Calculated properties

Task: estimate the AFQMC on cohesion (against r²SCAN) result for Mg<sub>2</sub>TeSe (R3m, no. 160).
Answer: cohesive energy correction ΔE<sub>coh</sub> from AFQMC 0.01 eV atom⁻¹

Task: estimate the AFQMC on cohesion (against r²SCAN+rVV10) result for rock-salt BaTe (Fm-3m).
Answer: cohesive energy correction ΔE<sub>coh</sub> from AFQMC -0.25 eV atom⁻¹

Task: estimate the AFQMC on cohesion (against r²SCAN) result for MgBe<sub>2</sub>Se<sub>3</sub> (Cc, no. 9).
Answer: cohesive energy correction ΔE<sub>coh</sub> from AFQMC 0.00 eV atom⁻¹

Task: estimate the AFQMC on cohesion (against r²SCAN) result for TlAl(CO<sub>3</sub>)<sub>2</sub> (R-3, no. 148).
Answer: cohesive energy correction ΔE<sub>coh</sub> from AFQMC -0.04 eV atom⁻¹